DFT results

DFT-r2SCAN run on tetragonal B₂Ta₃ (P4/mbm, #127), (201) surface plane finished: meta-GGA (r2SCAN) adsorption energy for *N = -1.99 eV
DFT-r2SCAN run on orthorhombic CrNiP (Pnma, #62), (210) surface plane finished: meta-GGA (r2SCAN) adsorption energy for *N = 0.10 eV
DFT-r2SCAN run on tetragonal MnNi₂ (I4₁/amd, #141), (116) surface plane, slab: large finished: meta-GGA (r2SCAN) adsorption energy for *N = -0.51 eV
DFT-r2SCAN run on W2Mo3 (I4/mmm), slab: large finished: meta-GGA (r2SCAN) adsorption energy for *N = -2.21 eV, meta-GGA (r2SCAN) adsorption energy for *O = -1.93 eV, difference in adsorption energies (N minus O) at the r²SCAN level = -0.279 eV
DFT-r2SCAN run on orthorhombic rhodium germanide (Pnma, #62), (011) surface plane finished: meta-GGA (r2SCAN) adsorption energy for *N = 1.23 eV, meta-GGA (r2SCAN) adsorption energy for *O = 1.20 eV, difference in adsorption energies (N minus O) at the r²SCAN level = 0.03 eV
DFT-r2SCAN run on TbNi4Cu (P-6m2), (11-21) surface finished: meta-GGA (r2SCAN) adsorption energy for *N = -1.30 eV, meta-GGA (r2SCAN) adsorption energy for *O = -1.39 eV, difference in adsorption energies (N minus O) at the r²SCAN level = 0.089 eV
DFT-r2SCAN run on Fe2Zn (Fmmm), (001) surface, slab: large finished: meta-GGA (r2SCAN) adsorption energy for *N = -1.63 eV, meta-GGA (r2SCAN) adsorption energy for *O = -1.41 eV, difference in adsorption energies (N minus O) at the r²SCAN level = -0.22 eV
DFT-r2SCAN run on Mn2ZnN (Cmcm), (001) surface, slab: large finished: meta-GGA (r2SCAN) adsorption energy for *N = -0.26 eV, meta-GGA (r2SCAN) adsorption energy for *O = -0.65 eV, difference in adsorption energies (N minus O) at the r²SCAN level = 0.385 eV
DFT-r2SCAN run on tetragonal AgFe₃Pt₄ (P4/mmm, #123), (201) surface plane, slab: large finished: meta-GGA (r2SCAN) adsorption energy for *N = 0.23 eV, meta-GGA (r2SCAN) adsorption energy for *O = -0.06 eV, difference in adsorption energies (N minus O) at the r²SCAN level = 0.288 eV
DFT-r2SCAN run on tetragonal Co₂GaMn (P4/mmm, #123), (110) surface plane, slab: large finished: meta-GGA (r2SCAN) adsorption energy for *N = -1.16 eV, meta-GGA (r2SCAN) adsorption energy for *O = -0.68 eV, difference in adsorption energies (N minus O) at the r²SCAN level = -0.48 eV
DFT-r2SCAN run on orthorhombic HoN₂Ta (Pnma, #62) (remark: −2.28 eV and −1.72 eV on other faces) finished: meta-GGA (r2SCAN) adsorption energy for *N = -1.83 eV
DFT-r2SCAN run on C15 Ni₂Y, (311) surface plane, slab: large finished: meta-GGA (r2SCAN) adsorption energy for *N = -2.24 eV